{"compound": "Cu1 Mg5 Zn4", "space_group": "P4/mmm, tetragonal", "system": "Vac_Cu⁰ center, 40-atom cell, from the pure elements", "method": "SevenNet-0 (machine-learned potential)", "energy of formation [eV]": 0.35}
{"compound": "Co1 Mo1 Rh2(100)", "space_group": "I4/mmm, tetragonal", "system": "3.8 Å film", "method": "r2SCAN", "remark": "doubtful", "spin polarisation of the electronic states near the Fermi level [%]": 9.81}
{"compound": "Hf1 Mo1 Si6 Ti1", "space_group": "P2, monoclinic", "system": "Si_Ti⁰ center, 36-atom cell", "method": "r2SCAN", "DOS within ~0.4 eV of E_F [states/eV per atom]": 0.298}
{"compound": "wolframite-type ZnMoO4", "system": "Mn_Zn center, 1 in 4", "method": "HSE06", "calculated largest gap near E_F [eV]": 2.413, "calculated energy separation between the highest filled and lowest empty states [eV]": 2.413, "net spin magnetic moment per cell [Bohr magnetons]": 5, "max. atomic spin moment m_s [Bohr magnetons]": 4.331, "experiment": "undoped ZnMoO4 (wolframite, P2/c): band gap = 3.22 eV"}
{"compound": "Al7 As1 Ga1 P7", "space_group": "Cm, monoclinic", "system": "Sn_Al center (site 1 of 7), 1 in 14", "method": "r2SCAN", "substitutional energy [eV]": 2.38}
{"compound": "Nb1 S8 Se2 W4", "space_group": "Cm, monoclinic", "system": "2D sheet, 2 layers", "method": "rVV10", "work function [eV]": 5.72}
{"compound": "Ti3Ta4SiC4", "space_group": "P3m1", "system": "Nb substituting for Ta (site 1 of 4), 1 in 16", "method": "PBEsol", "DOS within ~0.4 eV of E_F [states/eV per atom]": 0.481}
{"compound": "As1 Ca4 P3 Pd4", "space_group": "Fmm2, orthorhombic", "method": "PBEsol+DMFT", "largest persistent d-electron local moment in the paramagnet [Bohr magnetons]": 0.022, "max. d-shell μ_inst [Bohr magnetons]": 0.682, "ratio of the quasiparticle effective mass to the band mass": 1.014}
{"compound": "Mn4 Nb5 W1(110)", "space_group": "P4/mmm, tetragonal", "system": "6.5 Å film", "method": "HSE06", "work function [eV]": 4.50}
{"compound": "Pt5Zn4Ga", "space_group": "P4/mmm", "system": "(110) surface, 8.0 Å film", "method": "PBEsol", "remark": "doubtful", "DOS within ~0.2 eV of E_F [states/eV per atom]": 0.403}
{"compound": "Cu2 Ge1 Ti1", "space_group": "P4/mmm, tetragonal", "system": "C_i⁰ center, 32-atom cell, from the pure elements", "method": "HSE06", "remark": "doubtful: it includes the strain energy of another functional's geometry", "energy of formation [eV]": 0.49}
{"compound": "Ag1 Al1 Mo5 Ru1", "space_group": "Pmm2, orthorhombic", "system": "Si_Al center, 1 in 4", "method": "r2SCAN", "substitutional energy [eV]": -0.11}
{"compound": "Hf1 Ir2 Sc2(11-20)", "space_group": "P-3m1, trigonal", "system": "8.9 Å film", "method": "r2SCAN+SOC", "work function [eV]": 3.78}
{"compound": "TaMo", "space_group": "I4/mmm", "system": "Nb substituting for Ta (8-fold site), 1 in 16", "method": "r2SCAN", "substitutional energy [eV]": 0.09}
{"compound": "Hf2 S8 Ta1 Zr1", "space_group": "Cm, monoclinic", "system": "Se_S center (site 6 of 8), 1 in 16", "method": "HSE06+D3(BJ)", "DOS within ~0.4 eV of E_F [states/eV per atom]": 0.212}
{"compound": "wurtzite AlN", "system": "vanadium substituting for Al, 1 in 36", "method": "DD-RSH-CAM", "remark": "doubtful", "calculated largest gap near E_F [eV]": 6.011, "experiment": "undoped AlN (P63mc): band gap = 5.9 eV"}
{"compound": "hcp Ba(0001)", "system": "3.6 Å film", "method": "LDA", "work function [eV]": 2.50, "experiment": "Ba (Im-3m): work function = 2.5 eV (approximate value, photoelectric)"}
{"compound": "Al1 B1 Hg1 O6 Sn1", "space_group": "R3, rhombohedral", "method": "HSEsol", "volume [Å³ per atom]": 11.6}
{"compound": "Hf3 N8 Nb1 Zr3", "space_group": "R-3m, rhombohedral", "system": "Hf_i⁰ center, 30-atom cell, from the pure elements", "method": "r2SCAN", "remark": "doubtful", "energy of formation [eV]": -3.04}
{"compound": "As1 Ba2", "space_group": "Fm-3m, cubic", "system": "Vac_Ba⁰ center, 24-atom cell, As-rich", "method": "MACE-MPA-0 (machine-learned potential)", "energy of formation [eV]": -1.04}
{"compound": "Ga1 Mn1 Pd2", "system": "slab model of the (100) surface, about 8 Å thick ({110} on the underlying tetragonal axes)", "method": "r2SCAN", "remark": "doubtful", "DOS within ~0.2 eV of E_F [states/eV per atom]": 0.431, "spin polarisation of the electronic states near the Fermi level [%]": -13.88}
{"compound": "Se1 Te1 Zn2", "space_group": "I-42d, tetragonal", "method": "HSE06", "formation energy from the elements [eV per atom]": -0.73}
{"compound": "Cr5 Se8 Tl1", "space_group": "P-1, triclinic", "method": "HISS", "calculated largest gap near E_F [eV]": 1.111, "calculated energy separation between the highest filled and lowest empty states [eV]": 1.111, "max. atomic spin moment m_s [Bohr magnetons]": 3.197}
{"compound": "Al3 Ir1(010)", "space_group": "Pnma, orthorhombic", "system": "11.5 Å film", "method": "r2SCAN", "remark": "doubtful", "DOS within ~0.2 eV of E_F [states/eV per atom]": 0.421}
{"compound": "Ag1 Sr4(010)", "space_group": "Fdd2, orthorhombic", "system": "7.5 Å film", "method": "EV93", "DOS within ~0.2 eV of E_F [states/eV per atom]": 0.985}
{"compound": "YOCl", "space_group": "R-3m", "system": "Te substituting for Cl, 1 in 8", "method": "r2SCAN+D3(BJ)", "lattice constant a [Å]": 3.784, "lattice parameter c [Å]": 29.53, "avg. dopant–NN distance (3 neighbors) [Å]": 3.188, "volume change per atom [%]": 5.807}
{"compound": "rhombohedral HoOF(0001)", "system": "6.3 Å film", "method": "HSE06", "max. atomic spin moment m_s [Bohr magnetons]": 3.954}
{"compound": "C1 Hf1 Mo1 N1", "space_group": "P31m, trigonal", "system": "W_Mo center (3-fold site), 1 in 9", "method": "vdW-DF-cx", "DOS within ~0.4 eV of E_F [states/eV per atom]": 0.422}
{"compound": "In3 Mg1 Y4(100)", "space_group": "I4/mmm, tetragonal", "system": "7.9 Å film", "method": "PET-MAD-S 1.6 (machine-learned potential)", "γ_surf [J m⁻²]": 1.00}
{"compound": "Co1 Ge1 Mg1", "space_group": "P4/nmm, tetragonal", "method": "PBEsol+DMFT", "largest persistent d-electron local moment in the paramagnet [Bohr magnetons]": 0.162, "max. d-shell μ_inst [Bohr magnetons]": 1.371}
{"compound": "Ir4CuAuZn6", "space_group": "C2/m", "method": "r2SCAN+D3(BJ)", "volume [Å³ per atom]": 13.5}
{"compound": "CsKZn2As2", "space_group": "P-3m1", "system": "(11-20) surface, 10.5 Å film", "method": "PBEsol", "E_vac − E_CBM [eV]": 2.69}